Computed values

[r²SCAN+D3(BJ)-ATM] Hf5Ta2C7 (P-1), neutral Hf-on-Ta antisite, 28-atom cell: density of states within about 0.4 eV of the Fermi level = 0.168 states/eV per atom